First-principles data

formula & symmetry & system & functional & remark & highest optical phonon frequency at Γ [cm-1] \\
\hline
SnMoS3Te & P3m1 & - & rVV10 & without LO-TO splitting & 353 \\
CsAcSe2 & P63/mmc & -0.8% biaxial strain in the (11-20) plane & r²SCAN & without LO-TO splitting & 168 \\
molybdenum mononitride & P63/mmc & ε_biax = +2.4% in the (10-10) plane, all other strains zero & r²SCAN & without LO-TO splitting & 541 \\
hexagonal GST-147 & P-3m1 & +1.6% [1-100] uniaxial strain & rVV10 & without LO-TO splitting & 156 \\
HfPd3 intermetallic & Pm-3m & - & vdW-DF-cx & without LO-TO splitting & 207 \\
lanthanum aluminum silicide La2AlSi2 & Immm & - & PBEsol & without LO-TO splitting & 319 \\
hafnium tantalum oxide HfTaO4 & I41md & in the unit cell of HfVO4 & PBEsol & without LO-TO splitting & 795 \\
tantalum molybdenum nitride Ta2MoN3 & R32 & +1% [0001] uniaxial strain & PET-MAD-S 1.6 (machine-learned potential) & without LO-TO splitting & 520 \\